PBEsol gives VMnAl2 (space group F-43m) (-1% uniaxial strain along [110]) an atomic volume of 12.6 Å³ per atom. r2SCAN predicts that Ba3OTe2 (space group P-3m1) has a reciprocal of the direction-averaged inverse hole effective mass of 0.487 mₑ. r2SCAN gives triclinic manganese hafnium fluoride MnHfF6 (space group P-1) (remark: doubtful) an electron effective mass m* of 1.86 mₑ. GFN1-xTB (tight binding) predicts that trigonal Al3In3NP5 (space group P3m1) has a lowest zone-center optical phonon frequency (negative if imaginary) of 29.81 cm^-1. PBEsol predicts that rhombohedral ordered YTe0.5Se0.5 (space group R3m) (uniaxial [11-20] strain of -0.75%) has a density of states within about 0.2 eV of the Fermi energy of 0.199 states/eV per atom, an E_strain of 0.404 meV per atom and a uniaxial normal stress (compression negative) of -0.638 GPa. HSE06 gives Si3C2Ge (space group Imm2) a calculated band gap of 0.00 eV. PBEsol predicts that Hf2Ti2O (space group P4/mmm) (+2% uniaxial strain along [110]) has a density of states within about 0.2 eV of the Fermi energy of 0.827 states/eV per atom, an E_strain of 4.059 meV per atom and a uniaxial normal stress (compression negative) of 4.368 GPa. revTPSS predicts that Pb5CdSe3Te3 (space group P3m1) has an electron effective mass m* of 0.18 mₑ. r2SCAN gives hexagonal rubidium hydride RbH (space group P63/mmc) a lowest zone-center optical phonon frequency (negative if imaginary) of 54.18 cm^-1, a direction-averaged optical dielectric constant of 2.666, a long-wavelength refractive index n∞ averaged over polarisation directions of 1.633 and a birefringence n∥ − n⊥ relative to the optic axis of 0.014. r2SCAN gives tetragonal intermetallic ZrCuIn5 (space group P4/mmm) a basal-plane ρe-ph at 300 K of 39.51 μΩ-cm, a c-axis ρe-ph at 300 K of 61.94 μΩ-cm, an electron-phonon interaction constant lambda of 0.870 and an electron mean free path λ (300 K) of 4.053 nm. PBEsol predicts that tetragonal MgS2SeZn2 (space group I-4m2) has an electron effective mass m* of 0.17 mₑ. PBEsol gives BaAu2Ga2 (space group I4/mmm) (+0.75% uniaxial strain along [001]) a lowest zone-center optical phonon frequency (negative if imaginary) of 58.80 cm^-1.